Simulation summary

## tetragonal Co4Ni2Al5In [I4/mmm]
PBEsol+SOC results
remark: doubtful: it includes the strain energy of another functional's geometry
energy relative to the composition-weighted average of Co2NiAl3 and Co2NiIn3 in their P4/mmm forms: 40.48 meV atom⁻¹

## tetragonal Co4Ni2AlIn5 [I4/mmm]
DFT-PBEsol results
remark: doubtful: the cell and its end members may not have kept one structure
energy relative to the composition-weighted average of Co2NiAl3 and Co2NiIn3 in their P4/mmm forms: 28.20 meV atom⁻¹